Calculated properties

[r2SCAN] TiSi2 [Cmcm], Mo migration by the vacancy mechanism, on Ti's site, paired with a vacancy of Ti, axes a < c < b: net atomic charge of Mo from Bader analysis, lowest-energy state = 0.33 e, m_Mo, lowest-energy state = 0 Bohr magnetons, relaxation volume in the lowest-energy state = -7.3 Å3, nearest molybdenum-silicon separation in the lowest-energy state = 2.57 angstrom
[r2SCAN] Nb4N3 [I4/mmm, No. 139], interstitial Mo diffusion: net atomic charge of Mo from Bader analysis, lowest-energy state = -0.05 e, m_Mo, lowest-energy state = 0 Bohr magnetons, relaxation volume in the lowest-energy state = 18.5 Å3, nearest molybdenum-nitrogen separation in the lowest-energy state = 2.28 angstrom, nearest molybdenum-niobium separation in the lowest-energy state = 2.34 angstrom
[r2SCAN on r2SCAN+rVV10 geometries] bare Mo(110), surface Mo atom (bonded to H and 10 Mo, and to C and Hf of the adsorbate; 0.2 Å above the adsorbate-free surface's top heavy atom) beside reacted Hf(MeCp)2Me(OMe) (rearranged), coverage 0.65 per nm² (remark: other products may be lower): net Bader charge of the molybdenum atom in the ground state = 0.20 e, Bader charge of Mo with the core hole (hole charge included) = -0.26 e
[r2SCAN on r2SCAN+rVV10 geometries] Al(111) (clean surface), Mo atom (in F4Mo; bonded to 4 F, and to Al of the surface) of reacted MoF6 (split into F4Mo (on Al) and 2 × F (on Al)), at a coverage of 0.91/nm² (remark: other products may be lower): net Bader charge of the molybdenum atom in the ground state = 0.52 e, Bader charge of Mo with the core hole (hole charge included) = 0.34 e, ΔN_Bader of the adsorbate (core-hole state minus ground state, overestimates charge transfer) = 1.10